We ran r2SCAN with HSE06 band edges on a Co$_{\mathrm{C}}$ center in C (Fd$\bar{3}$m, no. 227) (chemical potentials referenced to the elemental phases) (remark: not converged with the cell's size; not checked against measurements) and found that its E$_{form}$ (E$_F$ at midgap) is 6.81 eV and its most stable charge state with the Fermi level at midgap is 0.00 e.
We ran PBEsol + non-self-consistent spin-orbit coupling on rescaled r2SCAN geometries on a freestanding 0.67-nm-thick (111)-oriented thin film of Ir (Fm$\bar{3}$m, no. 225) (3-atomic-layer slab, ordered N adsorption on the top side at a coverage of 7.8 × 10¹⁴ atoms/cm², conduction along [10$\bar{1}$] at 300 K) (remark: not checked against measurements) and found that its conductance per unit width in the ballistic limit is 10.5 G₀/nm, its ballistic Landauer conductance per cross-sectional area G/A is 1.23 ×10¹⁵ S/m², its area-normalized ballistic conductance relative to bulk is 0.632, its bulk-normalized conductivity (CRTA, same τ as bulk) is 0.358 and its ballistic conductance normalized to the clean-film value in the same crystallographic direction is 0.606.
We ran ωB97X-D3(BJ) on gaseous ZrCl3(OSiMe3)⁻ (doublet, anion of: trichloro(trimethylsiloxo)zirconium) and found that its ∠(Cl–Zr–O)_max is 135 °.
We ran transition-state theory on r2SCAN+rVV10 on the reaction Ru(chd)(CO)3 → Ru(chd)(CO)2* + CO (Ru(chd)(CO)3 = tricarbonyl(1,3-cyclohexadiene)ruthenium) at a full inhibitor layer of butanal (bound by butanal → C4H8O*; 0.9 per nm²) on amorphous Si3N4 with 4.3 NH2 and 4.3 NH per nm² (1.16 nm² cell, gas at 10 Pa) (remark: not checked against measurements; its edge-sharing tetrahedra may be unusually reactive; one patch of a glass that a learned potential made; the slab has a lower form; with estimated vibrations) and found that its Arrhenius activation energy of the gaseous product's desorption step, 250 °C is 0.14 eV, its log10(ν$_{des}$ / s⁻¹) of the gaseous product at 250 °C is 14.0 and its log10 of the desorption rate constant of the gaseous product in s⁻¹ at 250 °C is 12.7.
When the elementary step CHC(O)CF$_2$O* + * → CHC(O)CFO* + F* on Cu(111) is calculated with optB88-vdW//rev-vdW-DF2 (remark: the same calculation in rev-vdW-DF2 missed its lab check), the activation barrier relative to the adsorbed reactant is 0.12 eV.
We ran r2SCAN meta-GGA on NiAl (Pm$\bar{3}$m, no. 221) (tensile axis ∥ [110], all other σ$_{ij}$ = 0) (remark: past the first instability in r2SCAN) and found that its bond distance r_Ni–Al (bond with the largest elongation, ε$_{tensile}$ = 10%) is 2.608 Å, its bond distance r_Ni–Al (bond with the largest elongation, ε$_{tensile}$ = 12.5%) is 2.646 Å, its bond distance r_Ni–Al (bond with the largest elongation, ε$_{tensile}$ = 15%) is 2.685 Å, its bond distance r_Ni–Al (bond with the largest elongation, ε$_{tensile}$ = 17.5%) is 2.725 Å, its bond distance r_Ni–Al (bond with the largest elongation, ε$_{tensile}$ = 20%) is 2.767 Å and its bond distance r_Ni–Al (bond with the largest elongation, ε$_{tensile}$ = 22.5%) is 2.809 Å.
When O-deficient, Be-doped monoclinic ZrO$_2$ (P21/c), 3.12% of cation sites holding Be and 1.56% of O sites empty for charge neutrality (zero stress, one Zr$_{31}$BeO$_{63}$ special quasirandom structure (SQS)) is calculated with r2SCAN meta-GGA (remark: not checked against measurements), the relative energy (polar Pca2_1 phase = 0) is -56.8 meV per formula unit.
We ran rev-vdW-DF2 on the reaction Ni(Me-amd)2(g) + 2 SiH4(g) → NiSi2(s) + 2 CH3NC(CH3)NCH2(g) + 5 H2(g) (Me-amd: N,N'-dimethylacetamidinate) (remark: this method missed its lab check, putting depositions too far uphill) and found that its reaction energy (electronic) is 0.40 eV, its reaction free energy at 200 °C with each gas at 1 bar is -2.35 eV, its reaction free energy at 300 °C with each gas at 1 bar is -2.83 eV and its reaction free energy at 400 °C with each gas at 1 bar is -3.33 eV.
We ran transition-state theory on RPBE with r2SCAN+rVV10's prefactor on an Mo adatom at a close-packed step edge on Mo(110) (remark: the same calculation in r2SCAN+rVV10 missed its lab check on barriers) and found that its single-path rate of terrace migration by hopping at 25 °C is 130 s⁻¹, its single-path rate of terrace migration by hopping at 100 °C is 14000 s⁻¹, its single-path rate of terrace migration by hopping at 250 °C is 3.1e+06 s⁻¹ and its single-path rate of terrace migration by hopping at 400 °C is 6.1e+07 s⁻¹.
We ran TASK on r2SCAN geometries on GaAs (F-43m) with Cd on 6.25% of the Ga sites (1.4×10²¹ cm⁻³) (periodic array of neutral dopants, at the undoped r2SCAN lattice, no spin-orbit coupling) (remark: the same calculation in HSE06 missed its lab check) and found that its Moss–Burstein shift from rigid-band doping of the pure host to the same hole concentration is 0.637 eV, its Drude effective mass for an equal density of holes in the rigid bands of the undoped host is 0.425 m₀ and its unscreened plasma energy E$_p$ for an equal density of holes in the frozen band structure of the undoped crystal is 2.11 eV.
When the reaction Si-C + H2 → Si-H + H-C of one molecule with one Si-C bond in amorphous Si$_{36}$N$_{22}$C$_{28}$H$_{54}$ (SiCN:H, [H] = 39 at.%) (attack at the Si of one SiN2C2 unit, 1.95 Å bond picked for low saddle-point energy, leaving C attached to 1 H and 3 Si at 85°, 108° and 122° to this bond) is calculated with r2SCAN on r2SCAN+rVV10 geometries (remark: the same calculation in r2SCAN+rVV10 missed its lab check on reaction energies; the glass is a bond-switching model), the product-state energy with the free molecule plus empty glass as the zero of energy (negative = more stable) is -0.42 eV.
We ran HSE06 on r2SCAN+rVV10 geometries on a free-standing (100) film of 6 cation layers cut from non-polar orthorhombic (Pbcn) Hf0.5Zr0.5O2 (indexed on a 4.9 × 5.7 × 5.2 Å cell, Hf and Zr in alternate planes, at +3% biaxial strain, bare) (remark: this method missed its lab check; the k-mesh can miss a band edge) and found that its E$_{vac}$ − E$_{VBM}$(bulk) averaged over both surfaces is 8.70 eV.
We ran HSE06 hybrid DFT on Ba/Mo co-doped tetragonal ZrO$_2$ (P42/nmc) with 6.25% Ba and 6.25% Mo on the cation sites (zero stress, one Zr$_{28}$Ba$_2$Mo$_2$O$_{64}$ special quasirandom structure (SQS)) (remark: the same calculation in r2SCAN+rVV10 missed its lab check; the tetragonal cell is distorted, and is tetragonal only on average) and found that its tr(ε^S)/3 (static, relative) is 38.8, its minimum principal static dielectric constant (clamped, constant strain) is 24.5, its middle principal static relative permittivity at fixed strain is 42.0 and its maximum principal static dielectric constant, strain-clamped is 50.0.
We ran r2SCAN with semicore states on an O atom (bonded to 1 In, 1 Ga and 1 Zn at 1.78 to 2.05 Å) in amorphous InGaZnO4 of low density (4.75 g/cm³) (defect-free, quenched sample 3) (remark: such values missed their lab check; a learned potential made the glass) and found that its ¹⁷O C_Q is 4.73 MHz.
When the gas-phase addition MoOF4 + HCl → Mo(OH)ClF4 is calculated with ωB97M-V//ωB97X-D3(BJ), the Eckart tunneling correction factor for the highest transition state at 100 °C is 3.4, the Eckart tunneling correction factor for the highest transition state at 200 °C is 2.1, the Eckart tunneling correction factor for the highest transition state at 300 °C is 1.6 and the Eckart tunneling correction factor for the highest transition state at 400 °C is 1.4.
We ran transition-state theory on r2SCAN+rVV10 on the reaction GeCl2(g) + H* → GeHCl2* (insertion in a surface bond) at a surface Ge atom on H-covered Ge(110) (1.36 nm² cell) (remark: not checked against measurements) and found that its base-10 logarithm of the per-site rate (s⁻¹, per free site) of barrier crossing from the gas at 1 Torr and 300 °C is -4.0, its base-10 logarithm of the per-site rate (s⁻¹, per free site) of barrier crossing from the gas at 1 Torr and 400 °C is -3.2, its base-10 logarithm of the per-site rate (s⁻¹, per free site) of barrier crossing from the gas at 1 Torr and 500 °C is -2.6, its log10 k (s⁻¹) for barrier crossing from the adsorbed state, 300 °C is 2.3, its log10 k (s⁻¹) for barrier crossing from the adsorbed state, 400 °C is 3.8 and its log10 k (s⁻¹) for barrier crossing from the adsorbed state, 500 °C is 4.9.
When the reaction Ge2H6(g) + H* → GeH3* + GeH4(g) (exchange with a surface group; the molecule's Ge atom gives one of its own H atoms to the leaving group, and takes the surface's) at a surface Si atom on fully strained Si$_{0.75}$Ge$_{0.25}$(001)-(2×1) on the Si lattice, H-covered, in-plane strain −1.0% (2.36 nm² surface cell) is calculated with HSE06-D3(BJ)//r2SCAN+rVV10 (remark: not checked against measurements; one random arrangement of the alloy), the adsorption energy before reaction, E(adsorbed) − E(separated) is -0.56 eV, the energy of the separated products relative to the separated reactants is -0.27 eV, the reaction energy to the adsorbed product state, referenced to the separated reactants, before desorption is -0.50 eV and the desorption energy of the gas-phase product is 0.23 eV.
We ran ωB97M-V/SMD//B3LYP-D4 on the second transition state in the aqueous cleavage of the Si-O bond of Si(OH)3-OH by acetic acid (3 further explicit waters, etchant at 1 mol/L, associative path; at this point: Si-O breaks) and found that its WBI(Si–O_leaving) is 0.23, its IAO atomic charge at the Si centre is 1.90 e and its partial charge on the leaving oxygen from intrinsic atomic orbital analysis is -0.73 e.
When gaseous ZrF(OH) (name: fluoro(hydroxo)zirconium) is calculated with ωB97M-V without VV10//ωB97X-D3(BJ) (remark: a ground state's spin is unsure), the dipole moment is 2.02 D.
We ran PBE0-D3(BJ)//ωB97X-D3(BJ) on gaseous IrO2Cl (name: chlorodioxoiridium) (remark: not checked against measurements) and found that its IP_ad is 10.33 eV, its VEA is 2.25 eV, its adiabatic EA is 2.67 eV and its VDE of the anion is 2.97 eV.
We ran RPBE//rev-vdW-DF2 on dissociation of adsorbed cyclo[CH(CH$_2$CH$_3$)CH$_2$CH$_2$CH$_2$CH$_2$] into cyclo[C(CH$_2$CH$_3$)CH$_2$CH$_2$CH$_2$CH$_2$]* and H* on Ru(0001) (remark: the reactant is unbound in this method, so this means little) and found that its activation barrier relative to the adsorbed reactant is 1.33 eV.
When substitutional P at the Ti site 1.3 Å below the Al-terminated Al$_3$Ti(110) surface (P does not stay on-site when relaxed) is calculated with rev-vdW-DF2, the perpendicular height of phosphorus measured from the outermost atoms of the clean surface is 0.36 Å, the off-site displacement of P is 1.74 Å, the minimum P–Al interatomic distance is 2.37 Å, the net charge on phosphorus (Bader partitioning) is -1.78 e and the maximum host-atom displacement Δr$_{max}$ is 0.43 Å.
We ran r2SCAN meta-GGA on an O atom (bonded to 2 Ga and 1 Zn; 2.69 Å from the defect) at interstitial H (charge -1; as H on metal; nearest metals Ga at 1.6 Å, Ga at 2.2 Å, Ga at 3.0 Å, Zn at 3.1 Å and Zn at 3.3 Å) in non-crystalline Ga-Zn oxide of metal composition Ga:Zn = 1:1 (remark: such values missed their lab check; a learned potential made the glass; usually not the lowest form at this charge) and found that its ¹⁷O C_Q is 5.08 MHz and its η$_Q$ is 0.35.
When the reaction Hf(CH3)* + 3 F* → Hf vacancy + HfF3(CH3)(g) at a top Hf atom (originally bonded to 6 F) on HfF$_4$ (100) surface (1.52 nm² surface cell) is calculated with r2SCAN+rVV10 (remark: not checked against measurements), the desorption energy of the volatile etch product is 3.57 eV.
When polar orthorhombic (Pca21) HfO2 with Mg on 3.12% of the cation sites and compensating vacancies on 1.56% of the O sites ((111) film at 0% biaxial strain, one quasi-random Hf31MgO63 cell, lowest unconstrained path found for polarization reversal in 32 formula units) is calculated with HSE06 on r2SCAN+rVV10 geometries, the calculated band gap E$_g$ (at the transition state) is 5.61 eV.
We ran B2GP-PLYP-D3(BJ)//ωB97X-D3(BJ) on the gas-phase dissociation AuO → Au + O (remark: not checked against measurements; includes a large, rough spin-orbit shift) and found that its bond cleavage energy at 0 K is 2.05 eV.
We ran PBE0-D3(BJ)//ωB97X-D3(BJ) on the gas-phase ion-pair formation e⁻ + IrMeCl3 → IrMeCl2⁺ + Cl⁻ + e⁻ (remark: not checked against measurements; a ground state's spin is unsure) and found that its 0 K thermochemical threshold energy is 8.11 eV.
We ran r2SCAN + T-matrix and Boltzmann transport on a Fe$_{\mathrm{i}}$ center in MgO (Fm$\bar{3}$m, no. 225) (+2 charge state with 4 unpaired e⁻, excluding scattering by free carriers) (remark: this method missed its lab check on dopants that give free carriers; the defect's scattering is probably a little low; leaves out scattering by the defect's spin or reorientation; rough, as an atom is too loosely held to be harmonic) and found that its phononic thermal conductivity at 300 K with 1 × 10¹⁷ defects per cubic centimeter is 53.7 W m-1 K-1, its lattice thermal conductivity (LTC) with 1 × 10^18 defects/cm^3 at T = 300 K is 53.2 W m-1 K-1, its lattice heat conductivity for 1 × 10¹⁹ defects per cubic centimeter at 300 K is 49.1 W m-1 K-1, its κ$_L$ at 300 K with 1 × 10²⁰ defects/cm³ is 30.9 W m-1 K-1 and its phonon thermal conductivity at 300 K and a defect density of 1 × 10²¹ cm⁻³ is 9.99 W m-1 K-1.
We ran optB88-vdW//rev-vdW-DF2 on the dissociation step *CCHCHCHCCHCHC → *CCHCHCHC + *CHCHC on N/Rh(111) with 4.0 N atoms per nm² already on the surface (surface cell area 1.01 nm²) (remark: the same calculation in rev-vdW-DF2 missed its lab check on clean surfaces' barriers; the layer rearranges into a higher form than its reference, and a lower one may exist) and found that its activation barrier relative to the adsorbed reactant is 1.23 eV, its reverse E$_a$ relative to isolated adsorbed products is 1.11 eV and its ΔΔE_TS (covered − clean, each vs. gas phase) is 0.92 eV.
We ran LAK on r2SCAN geometries on an In atom (neighbours O at 2.09, 2.15, 2.18, 2.25 and 2.28 Å; nearest metal Zn at 2.80 Å; 2.13 Å from the defect) at an O vacancy (charge +1; the missing O was bonded to 1 In, 1 Ga and 2 Zn; nearest metals Ga at 1.9 Å, Zn at 1.9 Å, In at 2.1 Å, Zn at 2.4 Å and In at 3.3 Å) in amorphous mixed oxide of indium, gallium and zinc in the atomic proportions 1:1:2 (remark: not checked against measurements; a learned potential made the glass; it may ionize in a larger cell; the isotropic part lacks core polarization; this form is never the stable one in HSE06) and found that its isotropic ¹¹⁵In HFCC is 130 MHz, its ¹¹⁵In HFCC (smallest-magnitude principal component) is 109 MHz, its ¹¹⁵In hyperfine interaction along the principal axis of second-strongest coupling is 113 MHz and its principal ¹¹⁵In hyperfine coupling constant of greatest magnitude is 168 MHz.
When the reaction PH2* → PH* + H* on Si-terminated CoSi2(111) is calculated with r2SCAN+rVV10//rev-vdW-DF2 (remark: not checked against measurements), the ΔE$_{rxn}$ (species adsorbed separately) is -0.19 eV.
We ran DD-PBE0 + transition-state theory with r2SCAN prefactors on missing oxygen atom in amorphous In-Ga-Zn oxide with In, Ga and Zn in the atomic ratio 10:1:1 (177-atom supercell, sample 4) (remark: a learned potential made the glass; not checked against measurements; a lower path may be missing) and found that its base-10 logarithm of the defect diffusivity in cm²/s at 100 °C in the +2 charge state is -18.5, its base-10 logarithm of the defect diffusivity in cm²/s at 200 °C in the +2 charge state is -14.9, its base-10 logarithm of the defect diffusivity in cm²/s at 300 °C in the +2 charge state is -12.7 and its base-10 logarithm of the defect diffusivity in cm²/s at 400 °C in the +2 charge state is -11.1.